Computed values

Cr7W6 [#166], (0001) plane strained biaxially by +0.75% | PET-OMat-S (machine-learned potential) | energy relative to the unstrained structure 1.761 meV atom⁻¹ | average of the two in-plane principal stresses (tension taken as positive) 2.700 GPa
Sn4Ge4Se7Te [#6], [100] axis strained uniaxially by +1% | rVV10 | energy relative to the unstrained structure 0.175 meV atom⁻¹ | uniaxial stress (tension positive) 0.193 GPa